Simulation summary

amorphous HfO2 with 6.7×10¹⁴ OH/cm², reaction [C2H5O]* + Hf(NEtMe)4 → NEtMe* + [C2H5O]Hf(NEtMe)3 (Hf(NEtMe)4 = tetrakis(ethylmethylamido)hafnium) at a full inhibitor layer of ethanol (bound by EtOH + OH* → C2H5O* + H2O; 5.9 per nm²), 10 Pa gas pressure, 1.19 nm² cell by transition-state theory on optB88-vdW//r2SCAN+rVV10 (remark: not checked against measurements; from a constrained structure, not a true saddle; one patch of a glass that a learned potential made; with estimated vibrations) → log10 of the reverse rate constant in s⁻¹ (250 °C) -8.8, log10 of the reaction probability per collision (250 °C) -28.2